DFT results

gaseous Zn(tmeda)(OAc)2, from the crystal with space group C2/c, 2 formula units per primitive cell; rev-vdW-DF2; total dipole moment 5.34 D; average Zn-O bond distance 2.160 Å; average Zn-N bond distance 2.213 Å
Al cluster of 6 atoms on the hydroxylated α-Al2O3(0001) surface, with 15.3 bridging OH per nm², lowest form found, unreacted with the surface; r2SCAN+rVV10 (remark: this method missed its lab check; rests on an intact structure that is metastable against reacting with the surface); average adatom–adatom binding energy per atom of the cluster, isolated-adatom reference (positive = attractive) 1.29 eV; energy per atom relative to the bulk metal 1.13 eV; E_b = (E_slab + n E_atom − E_cluster/slab)/n 2.61 eV; fragmentation energy into adsorbed clusters of 4 and 2 atoms 3.23 eV; fragmentation energy into adsorbed clusters of 3 and 3 atoms 2.54 eV
surface reaction COH_ads → OH_ads + C_ads over Ru(0001); harmonic transition-state theory on r2SCAN+rVV10//rev-vdW-DF2 (remark: the same calculation in rev-vdW-DF2 missed its lab check on barriers); log10(k_1/s⁻¹), forward step, T = 200 °C 0.6; log10(k_1/s⁻¹), forward step, T = 300 °C 2.7; log10(k_1/s⁻¹), forward step, T = 400 °C 4.1; base-10 logarithm of the per-site reverse rate constant in s⁻¹ at 300 °C and unit coverages -0.8
a-HfO2 (6.7 OH/nm²), reaction O-H* + Ti(NMe2)4 → O-Ti(NMe2)3* + HNMe2 (Ti(NMe2)4 = tetrakis(dimethylamido)titanium), 1.19 nm² cell, gas at 10 Pa; transition-state theory on r2SCAN+rVV10 (remark: this method missed its lab check on sticking probabilities; includes a rearrangement of the surface; one patch of a glass that a learned potential made; other bonds change too); activation energy for reaction out of the adsorbed state from the Arrhenius equation at 250 °C 0.04 eV; log10 of the prefactor of the reaction from the adsorbed state in s⁻¹ at 250 °C 12.6; log10(k/s⁻¹) from the adsorbed state at 250 °C 12.2
hexagonal GaN, Si-for-Ga substitution (Si_Ga), charge +1, no free-carrier scattering, 1e20 defects/cm³; PBEsol (partly with r2SCAN force constants) + T-matrix and Boltzmann transport (remark: the same calculation in r2SCAN missed its lab check on dopants that give free carriers; the defect's scattering is probably a little low); average phonon-defect scattering rate at 1 THz 0.027 ns⁻¹; average phonon-defect scattering rate at 1.5 THz 0.14 ns⁻¹; average phonon-defect scattering rate at 2 THz 0.45 ns⁻¹; average phonon-defect scattering rate at 3 THz 2.4 ns⁻¹; average phonon-defect scattering rate at 4 THz 9.4 ns⁻¹; average phonon-defect scattering rate at 6 THz 51 ns⁻¹
Si(110) covered with hydrogen except at the reacting site, band of the bend of SiH bonded to Ge and two Si (2 modes per cell) at the reacting site before the step SiH4(g) → SiH3* + H* (at two bonded surface atoms (bare Ge and bare Ge)), 1.3 nm² cell; rev-vdW-DF2 (remark: not checked against measurements); IR intensity per cell with the field normal to the surface 1.3 km/mol
dissociation of AlOI⁻ into AlI⁻ and O in the gas phase; ωB97M-V//ωB97X-D3(BJ) (remark: not checked against measurements); 0 K dissociation energy 5.71 eV
GaN with dual cation substitution by Zn (16.7%) and Zr (16.7%) in the layered-hexagonal (h-BN-type) phase, layers held planar, stress-free, one quasi-random Ga32Zn8Zr8N48 cell; LDA (remark: not checked against measurements); unit-cell edge length a 3.367 Å; cell length c 4.659 Å
amorphous InGaZnO4 of low density (4.75 g/cm³), In atom (with a share of the trapped electrons; neighbours O at 2.09, 2.11, 2.22 and 2.33 Å; nearest metal In at 2.86 Å; 2.14 Å from the defect) at an O vacancy (charge 0; the missing O was bonded to 3 In; nearest metals In at 1.9 Å, In at 2.1 Å, In at 2.4 Å, Ga at 3.3 Å and Ga at 3.6 Å); r2SCAN (remark: a learned potential made the glass); number of s electrons gained within the atom's sphere on introducing the defect 0.09
gas-phase dissociation MeSO3H⁻ (in loosely held pieces) → CH3SO3 + H⁻, parent molecule: methanesulfonic acid; ωB97M-V//ωB97X-D3(BJ) (remark: not checked against measurements); 0 K dissociation energy 3.95 eV
electron-induced dipolar dissociation of gaseous GaHFCl into F⁻ and GaHCl⁺; PBE0-D3(BJ)//ωB97X-D3(BJ) (remark: not checked against measurements); thermochemical onset at 0 K 9.62 eV
AlB2-type ScB2 (P6/mmm); r2SCAN+rVV10//rev-vdW-DF2 (remark: not checked against measurements; counts from a magnetic state of an element, which rev-vdW-DF2 finds nonmagnetic); ΔG_f(200 °C), harmonic approximation -0.918 eV/atom; ΔG_f(300 °C), harmonic approximation -0.914 eV/atom; ΔG_f(400 °C), harmonic approximation -0.911 eV/atom
PtAl2 (#225), interstitial Cl atom (Cl_i); RPBE (remark: not checked against measurements; a host atom left its site as it relaxed); formation energy above that of the most favorable Cl site, at the Pt-rich extreme where the formation energy of a native defect falls to zero 1.55 eV; formation energy above that of the most favorable Cl site, at the Al-rich extreme where the formation energy of a native defect falls to zero 2.95 eV; relative formation energy of Cl (most stable site = 0) at chemical potentials midway between the two limits 2.25 eV
Al0.67Sc0.33N (wurtzite), Ge content 12.5% of cation sites, compensating cation vacancies 4.17% of cation sites, stress-free, one quasi-random Al24Sc16Ge6N48 cell, single domain; PBEsol (remark: not checked against measurements); elastic modulus C11 260 GPa; elastic modulus C12 130 GPa; elastic modulus C13 108 GPa; elastic modulus C33 186 GPa; elastic modulus C44 85 GPa
Co3 cluster adsorbed on clean TiN(100), unreacted with the surface; r2SCAN+rVV10 (remark: this method missed its lab check); energy of the heaped or upright form less the flat-lying form 0.25 eV
gas-phase insertion pathway from SnCl4 + SiF2 to Sn(SiClF2)Cl3; ωB97M-V//ωB97X-D3(BJ); molar reaction enthalpy Δ_rH at T = 298 K -159.9 kJ mol⁻¹; Gibbs free energy of reaction at 100 °C and 1 bar -103.0 kJ mol⁻¹; Gibbs free energy of reaction at 200 °C and 1 bar -86.9 kJ mol⁻¹; Gibbs free energy of reaction at 300 °C and 1 bar -70.8 kJ mol⁻¹; Gibbs free energy of reaction at 400 °C and 1 bar -54.7 kJ mol⁻¹